DFT results

At the DFT-PBEsol level, Ag3TeO4F [P-43m] shows a DOS within ~0.2 eV of EF of 0.310 states/eV per atom, an elastic tensor component C11 of 73.78 GPa, an elastic tensor component C12 of 72.46 GPa and an elastic tensor component C44 of -4.13 GPa.

At the r²SCANh level, ordered InAl0.5Ga0.5Se3 [P1] (6 GPa) shows a calculated smallest direct gap of 2.105 eV.

At the DFT (LDA) level, inverse Heusler AlFeMn2 (at the lattice parameters of Mn2FeGa) (remark: doubtful) shows a DOS within ~0.2 eV of EF of 1.443 states/eV per atom, an average Fermi velocity of 1.186 10⁵ m/s, a spin polarization ratio near the Fermi energy of 67.15 % and a largest local spin magnetic moment μ_spin of 1.619 Bohr magnetons.

At the BLYP level, ordered Hg0.25Zn0.75Se0.5Te0.5 [P3m1] ([11-20] axis strained uniaxially by +1.5%) shows a volume per atom of 30.5 Å³/atom.

According to DFT-HSE06, SrZnCdF6 [P312] (+2% biaxial strain in the (0001) plane) has a volume per atom of 15.7 Å³/atom.

At the MACE-MPA-0 (machine-learned potential) level, Hg4OTe3 [P3m1] shows a volume per atom of 32.2 Å³/atom.

According to rSCAN, ZnLiSb [F-43m] has a volume per atom of 21.3 Å³/atom.

At the DFT-r2SCAN level, Zn4Mg2S2TeSe3 [C2] shows a static k value of 8.6.